formula & symmetry & method & result \\
\hline
Sn2Ga4In5 & C2/m, no. 12 & r²SCAN & bandwidth of hyperbolic dispersion 0.00 eV; ⟨ε2^inter⟩ (800–2500 nm) 92 \\
Al5RhV & P4/mmm, no. 123 & r²SCAN & reflectivity at 450 nm 45 %; reflectivity at 550 nm 48 %; reflectivity at 633 nm 50 %; reflectivity at 650 nm 50 % \\
InAuHg2S4 & I-42m, no. 121 & r²SCAN+rVV10 & small-sphere absorption in water over the 400–700 nm range 9.5 μm²/μm³; small-sphere absorption in water over the 700–1350 nm range 3.2 μm²/μm³ \\
MnScB4 & Pbam, no. 55 & r²SCAN & intraband plasma frequency 2.59 eV; RMS Fermi velocity 3.00 ×10⁵ m/s; ρ0λ product 23.8 ×10⁻¹⁶ Ω m²; minimum plasma energy ħω_p 2.41 eV; Drude plasma energy (maximum over directions) 2.90 eV; product of resistivity and electron mean free path along the most favourable axis 20.3 ×10⁻¹⁶ Ω m² \\